{"formula": "IrSi", "sg": "Pnma, no. 62", "case": "off-stoichiometric, +0.2 at.% Ir", "xc": "r²SCAN + transition-state theory with r²SCAN vibrations", "remark": "this method missed its lab check on diffusion in compounds; the perfect crystal would probably distort at 0 K; the crystal distorts easily, so it may depend on the cell; may not be converged with the cell's size; a lower path may exist", "local Arrhenius slope at 300 °C, as an activation energy, of the net-transport (not tracer) diffusivity of Si in the b direction [eV]": 1.21, "log10 of the mass-transport (non-tracer) diffusion coefficient of Si along the b axis in cm²/s at 100 °C": -22.7, "log10 of the mass-transport (non-tracer) diffusion coefficient of Si along the b axis in cm²/s at 300 °C": -17.0, "log10 of the mass-transport (non-tracer) diffusion coefficient of Si along the b axis in cm²/s at 400 °C": -15.4, "frequency factor D0 of the silicon net-transport diffusivity (not the tracer value), b-axis direction [cm²/s]": 5e-07, "activation volume of the non-tracer, net-transport diffusivity of Si in the [010] direction [atomic volumes]": 0.78}
{"formula": "TiSi2", "sg": "Cmcm, no. 63", "case": "stoichiometric composition", "xc": "PBEsol + transition-state theory with r²SCAN vibrations", "remark": "the same calculation in r2SCAN missed its lab check on diffusion in compounds; leaves out a mechanism that could be faster; a lower path may exist", "diffusion activation energy Q of Si in the c direction at 300 °C (net atomic transport, not tracer) [eV]": 1.33, "log10 D_Si (cm²/s) at 100 °C, ∥ c, net transport, not tracer": -20.4, "log10 D_Si (cm²/s) at 300 °C, ∥ c, net transport, not tracer": -14.2, "log10 D_Si (cm²/s) at 400 °C, ∥ c, net transport, not tracer": -12.4}